Q: What does r2SCAN meta-GGA give for Bi2GeO5 (Cmc21) (-1% biaxial strain in the (100) plane)?
A: The calculated band gap is 3.0 eV.
Experiment gives Bi2GeO5 (orthorhombic, Cmc21) an optical gap of 3.35 eV (powder, nanostructure, from absorption edge near 370 nm, nanosheet microflowers, UV-vis diffuse reflectance).